Compound; Symmetry; Method; Net moment [μB per atom]
Ni₃Pt₄Ru; I4/mmm, tetragonal; LDA; 0.19
manganese aluminum boride MAB phase; Cmmm, orthorhombic; PBEsol; 0.14